First-principles data

Calculations on AlGa7Te3Se5 (P3m1) with BEEF-vdW yield a formation energy from the elements of -0.5 eV atom⁻¹.